DFT results

Ir(111)-(2×2)-O (θ = 1/4, fcc sites), surface Ir atom (bonded to H and 9 Ir; 1.2 Å below the adsorbate-free surface's top heavy atom) beside intact adsorbed SiHMe3, at a coverage of 0.98/nm² by r2SCAN+rVV10 (remark: at best metastable, as a reacted form is lower) -> bond length Ir-H 1.66 Å, shortest bond length Ir-Ir 2.72 Å, longest bond length Ir-Ir 2.74 Å